r2SCAN-D4//ωB97X-D3(BJ) gives the gas-phase ion-pair formation e⁻ + i-C3F7I → CF3CFI⁻ + CF3⁺ + e⁻ (parent molecule: heptafluoro-2-iodopropane) (remark: not checked against measurements) a 0 K thermochemical threshold energy of 10.41 eV.

B2GP-PLYP-D3(BJ)//ωB97X-D3(BJ) gives the gas-phase dissociative electron attachment e⁻ + LaBr2 → LaBr⁻ + Br (remark: not checked against measurements; spin-contaminated) a 0 K thermochemical threshold energy of 3.74 eV.

ωB97M-V//ωB97X-D3(BJ) gives the process AlFI(g) + e⁻ → AlF(g) + I⁺(g) + 2e⁻ (remark: not checked against measurements) a 0 K thermochemical threshold energy of 11.54 eV.

PBE0-D3(BJ)//ωB97X-D3(BJ) predicts that the gas-phase electron-impact dissociative ionization e + TaHF$_{4}$ → TaHF$_{3}$⁺ + F + 2e (remark: not checked against measurements) has a 0 K thermochemical threshold energy of 13.59 eV.

r2SCAN-D4//ωB97X-D3(BJ) predicts that the gas-phase dissociative electron attachment e⁻ + AlCl2(NH3) → AlCl(NH3)⁻ (as loosely held pieces) + Cl (remark: not checked against measurements) has a 0 K thermochemical threshold energy of 3.99 eV.

ωB97M-V//ωB97X-D3(BJ) predicts that the gas-phase ion-pair formation e⁻ + ZnEt2(AsH3) → ZnEt(AsH3)⁺ + C2H5⁻ + e⁻ (remark: not checked against measurements) has a 0 K thermochemical threshold energy of 8.51 eV.

ωB97M-V//ωB97X-D3(BJ) predicts that electron-impact dissociative attachment of C$_{2}$F gas forming C2 and F⁻ (parent molecule: fluoroethynyl radical) (remark: not checked against measurements; unsure, as CCSD(T) disagrees) has a 0 K thermochemical threshold energy of 1.71 eV.

CCSD(T)//ωB97X-D3(BJ) gives the formation of the HfH⁺/O⁻ ion pair in electron collisions with free Hf(O)H molecules (remark: not checked against measurements) a 0 K thermochemical threshold energy of 13.19 eV.

r2SCAN-D4//ωB97X-D3(BJ) predicts that the gas-phase dissociative electron attachment e⁻ + AcOtBu → tBu⁻ + OAc (parent molecule: tert-butyl acetate) (remark: not checked against measurements) has a 0 K thermochemical threshold energy of 3.40 eV.

PBE0-D3(BJ)//ωB97X-D3(BJ) predicts that electron-impact dissociative attachment of GeH(CF$_{3}$) gas forming Ge(CF$_{3}$) and H⁻ (remark: not checked against measurements) has a 0 K thermochemical threshold energy of 2.23 eV.

B2GP-PLYP-D3(BJ)//ωB97X-D3(BJ) gives the formation of the Ge(OH)$_{2}$⁺/O⁻ ion pair in electron collisions with free GeO(OH)$_{2}$ molecules (remark: not checked against measurements) a 0 K thermochemical threshold energy of 11.81 eV.

CCSD(T)//ωB97X-D3(BJ) gives the gas-phase ion-pair formation e⁻ + AsHEt → AsEt⁺ + H⁻ + e⁻ (remark: not checked against measurements) a 0 K thermochemical threshold energy of 10.65 eV.

B2GP-PLYP-D3(BJ)//ωB97X-D3(BJ) predicts that the gas-phase ion-pair formation e⁻ + Mo(CO)(PMe3) → Mo(CO)⁻ + PMe3⁺ + e⁻ (remark: not checked against measurements; spin-contaminated; a ground state's spin is unsure) has a 0 K thermochemical threshold energy of 8.95 eV.

B2GP-PLYP-D3(BJ)//ωB97X-D3(BJ) predicts that the gas-phase dissociative electron attachment e⁻ + Co(C2Me2)(CO)(NO) → Co(C2Me2)(CO) + NO⁻ (C2Me2: 2-butyne) (remark: not checked against measurements; spin-contaminated; an electronic state is unsure) has a 0 K thermochemical threshold energy of 2.29 eV.

ωB97M-V//ωB97X-D3(BJ) gives the gas-phase ion-pair formation e⁻ + NiCl2(OMe2) → NiCl2⁻ + Me2O⁺ + e⁻ (remark: not checked against measurements) a 0 K thermochemical threshold energy of 7.68 eV.

B2GP-PLYP-D3(BJ)//ωB97X-D3(BJ) predicts that the gas-phase dissociative ionization e⁻ + HC3N → NCCC + H⁺ + 2 e⁻ (parent molecule: cyanoacetylene) (remark: this method's mean absolute error is over its lab check's limit; spin-contaminated) has a 0 K thermochemical threshold energy of 19.49 eV.

PBE0-D3(BJ)//ωB97X-D3(BJ) gives the gas-phase ion-pair formation e⁻ + La(CF3)2 → La(CF3)⁺ (rearranged) + CF3⁻ + e⁻ (remark: not checked against measurements; the neutral has a lower form) a 0 K thermochemical threshold energy of 5.30 eV.

CCSD(T)//ωB97X-D3(BJ) predicts that the gas-phase DEA reaction SiCl(OSiH$_{3}$) + e⁻ → Si(OSiH$_{3}$)⁻ + Cl (remark: not checked against measurements) has a 0 K thermochemical threshold energy of 3.86 eV.

r2SCAN-D4//ωB97X-D3(BJ) gives the gas-phase dissociative ionization e⁻ + Ni(acac) → Ni + acac⁺ (rearranged) + 2 e⁻ (acac: acetylacetonato) (remark: not checked against measurements; an electronic state is unsure) a 0 K thermochemical threshold energy of 12.54 eV.

r2SCAN-D4//ωB97X-D3(BJ) predicts that the formation of the MoO$_{2}$⁺/H⁻ ion pair in electron collisions with free MoO$_{2}$H molecules (remark: not checked against measurements) has a 0 K thermochemical threshold energy of 10.98 eV.

r2SCAN-D4//ωB97X-D3(BJ) predicts that the gas-phase reaction e + SiH(SiH$_{3}$)$_{2}$ → SiH$_{3}$⁺ + SiH$_{3}$SiH + 2e (remark: not checked against measurements) has a 0 K thermochemical threshold energy of 11.10 eV.

PBE0-D3(BJ)//ωB97X-D3(BJ) gives the gas-phase dissociative electron attachment e⁻ + MoO2(Me-amd) → MoO2⁻ + Me-amd (Me-amd: N,N'-dimethylacetamidinato) (remark: not checked against measurements) a 0 K thermochemical threshold energy of 2.96 eV.

PBE0-D3(BJ)//ωB97X-D3(BJ) gives the gas-phase DEA reaction TaHCl$_{3}$ + e⁻ → TaCl$_{3}$⁻ + H (remark: not checked against measurements; a ground state's spin is unsure) a 0 K thermochemical threshold energy of 1.38 eV.

CCSD(T)//ωB97X-D3(BJ) predicts that the gas-phase dissociative ionization e⁻ + phenol → Ph + OH⁺ + 2 e⁻ has a 0 K thermochemical threshold energy of 17.65 eV.

ωB97M-V//ωB97X-D3(BJ) gives the gas-phase dissociative electron attachment e⁻ + Si(NMe2)2(NEtMe) → Si(NMe2)2 + NEtMe⁻ (remark: not checked against measurements) a 0 K thermochemical threshold energy of 1.29 eV.

PBE0-D3(BJ)//ωB97X-D3(BJ) gives the gas-phase dissociative electron attachment e⁻ + TaFCl4 → TaFCl3⁻ + Cl (remark: not checked against measurements) a 0 K thermochemical threshold energy of 2.08 eV.

PBE0-D3(BJ)//ωB97X-D3(BJ) gives the gas-phase ion-pair formation e⁻ + TiCpMe → TiMe⁺ + Cp⁻ + e⁻ (remark: not checked against measurements) a 0 K thermochemical threshold energy of 8.92 eV.

CCSD(T)//ωB97X-D3(BJ) gives the gas-phase dissociative ionization e⁻ + SiH3CH2SiH2Me → CH3SiH2CH2SiH2⁺ (rearranged) + H + 2 e⁻ (parent molecule: 1,3-disilabutane) (remark: not checked against measurements) a 0 K thermochemical threshold energy of 10.22 eV.

PBE0-D3(BJ)//ωB97X-D3(BJ) gives the gas-phase dissociative ionization e⁻ + Si(nBu)Cl3 → Si(nBu)Cl2 + Cl⁺ + 2 e⁻ (remark: not checked against measurements) a 0 K thermochemical threshold energy of 17.66 eV.

CCSD(T)//ωB97X-D3(BJ) gives the gas-phase dissociative ionization e⁻ + IrMe(CO)2 → Ir(CO)2⁺ + CH3 + 2 e⁻ (remark: not checked against measurements; a ground state's spin is unsure) a 0 K thermochemical threshold energy of 10.80 eV.

B2GP-PLYP-D3(BJ)//ωB97X-D3(BJ) predicts that the gas-phase ion-pair formation e⁻ + HtBu-amd → (CH3)3CNHC(CH2)NC(CH3)3⁺ (rearranged) + H⁻ + e⁻ (parent molecule: N,N'-di-tert-butylacetamidine) (remark: not checked against measurements) has a 0 K thermochemical threshold energy of 9.28 eV.

B2GP-PLYP-D3(BJ)//ωB97X-D3(BJ) gives electron-impact dissociative attachment of WSF gas forming WF and S⁻ (remark: not checked against measurements) a 0 K thermochemical threshold energy of 3.83 eV.